DFT results

missing O atom near the interface of amorphous SiO2 with amorphous InGaZnO4, in the amorphous InGaZnO4, 2.2 Å away from interface 2; TASK (remark: one site in one model; a metastable level in HSE06; the glass itself may hold the carrier; includes a wider rearrangement of the stack; an unsure charge correction; a lower structure may be missing; the same calculation in HSE06 missed its lab check); transition level above valence band of amorphous InGaZnO4 (+2/+1): 2.45 eV
nitrogen on the oxygen site near the interface of a-Al2O3 on a-InGaZnO4, at a depth of 0.4 Å in amorphous Al2O3 from interface 2, with 2 Al and 2 In nearest neighbors; TASK (remark: one site in one model; the glass itself may hold the carrier; includes a wider rearrangement of the stack; an unsure charge correction; the same calculation in HSE06 missed its lab check); transition level above valence band of amorphous InGaZnO4 (+5/+4): 0.38 eV; transition level above valence band of amorphous InGaZnO4 (+4/+2): 0.82 eV